## SnBiSbS4 in R3m
rev-vdW-DF2 results
electronic DOS in a window of about ±0.2 eV centered on the Fermi energy: 0.481 states/eV per atom

## Ti2W5 in Fmmm, +0.75% uniaxial strain along [001]
DFT (PBE) results
electronic DOS in a window of about ±0.2 eV centered on the Fermi energy: 0.885 states/eV per atom

## RbAgF₃ in Pm-3m, No. 221, +1% [111] uniaxial strain, lateral dimensions fixed
WC results
electronic DOS in a window of about ±0.2 eV centered on the Fermi energy: 0.260 states/eV per atom

## VMoSi₂ in Pmmm, No. 47
DFT (LDA) results
electronic DOS in a window of about ±0.2 eV centered on the Fermi energy: 0.691 states/eV per atom
average band velocity magnitude at EF: 4.897 10⁵ m/s

## CuGeO₂ in Cmc2₁, No. 36
DFT (PBEsol) results
remark: doubtful: it relaxed to a cell whose proportions differ from the given one's by over 8%
electronic DOS in a window of about ±0.2 eV centered on the Fermi energy: 0.313 states/eV per atom

## Te in Pm-3m, No. 221, at 1 GPa
DFT (PBEsol) results
electronic DOS in a window of about ±0.2 eV centered on the Fermi energy: 0.538 states/eV per atom
average band velocity magnitude at EF: 16.27 10⁵ m/s

## TiNbCN in R3m, No. 160
DFT (PBEsol) results
electronic DOS in a window of about ±0.2 eV centered on the Fermi energy: 0.340 states/eV per atom
average band velocity magnitude at EF: 6.425 10⁵ m/s

## Zr₂FePt₃ in R-3m, No. 166, [0001], [1-100] shear strain component = +5.4%
DFT (PBEsol) results
remark: doubtful
electronic DOS in a window of about ±0.2 eV centered on the Fermi energy: 0.990 states/eV per atom
maximum site-projected spin moment: 2.311 μ_B
strain energy Es: 10.96 meV/atom